{"compound": "amorphous InGaZnO4", "system": "O atom (bonded to 1 In and 2 Zn; 2.14 Å from the defect) at interstitial H (charge +1; as a hydroxyl; nearest metals Zn at 2.5 Å, Ga at 2.5 Å, In at 2.6 Å, Zn at 2.6 Å and In at 2.9 Å)", "method": "r²SCAN", "remark": "such values missed their lab check; a learned potential made the glass; includes a lasting rearrangement of the glass", "¹⁷O quadrupolar coupling constant C_Q [MHz]": 4.72, "electric field gradient asymmetry parameter": 0.07}